Task: estimate the r2SCAN meta-GGA result for Ca3Mg5Si4 (calcium magnesium silicide) in Pm, No. 6.
Answer: volume 22 Å³/atom

Task: estimate the r2SCAN meta-GGA result for LiIrTl2H6 (lithium iridium thallium hydride) in P-3m1, No. 164.
Answer: volume 13 Å³/atom